{"compound": "Pd(BF4)F", "space_group": "C2/c", "method": "r2SCAN+rVV10", "electrons per atom (filled shells, Pd 4d)": 8.4, "band centre from the valence band top (filled shells, Pd 4d) [eV]": -1.30, "electrons per atom (filled shells, B 2p)": 0.8, "band centre from the valence band top (filled shells, B 2p) [eV]": -7.13, "electrons per atom (filled shells, F 2p)": 5.5, "band centre from the valence band top (filled shells, F 2p) [eV]": -4.97}
{"compound": "Hf2NiZn3", "space_group": "Pmm2", "method": "DFT-r2SCAN", "interband ε2 (3 eV)": 12, "interband ε2 (5 eV)": 11}
{"compound": "Ag2HgSnSe2S2", "space_group": "Fmm2", "method": "HSE06 with spin–orbit coupling", "electron mass in the lightest direction [m_e]": 0.10, "electron mass in the heaviest direction [m_e]": 0.11, "electron density of states mass [m_e]": 0.097, "effective density of conduction states at 300 K [per cm³]": 7.6e+17, "hole mass [m_e]": 0.50, "hole mass in the lightest direction [m_e]": 0.21}
{"compound": "HfZrCoSi2", "space_group": "C2/m", "method": "DFT-r2SCAN", "elastic constant (C44) [GPa]": 122, "elastic constant (C55) [GPa]": 109, "elastic constant (C66) [GPa]": 122, "elastic constant (C15) [GPa]": -5.0, "elastic constant (C25) [GPa]": 5.1, "elastic constant (C35) [GPa]": 8.8}